Calculated properties

Calculations on the (110) facet of BaMg2Si2O7 in C2/c (terminated by a half layer of O over O, from the bulk band edges) with r²SCAN yield an electron affinity (EA) of 1.76 eV.
Calculations on hole self-trapping in AgGaP2Se6 in P-31c with r2SCAN+rVV10 yield a polaron binding energy of 0.06 eV, a level position above the VBM of 0.27 eV and a lattice distortion energy of 0.21 eV.